DFT results

| Crystal | Space group | Method | Result |
|---|---|---|---|
| Ba2SrFeN3 | P21/m | r²SCAN | computed band gap 0.11 eV |
| Co2BeSi | Fm-3m, #225 | r²SCAN | formation energy -0.49 eV per atom |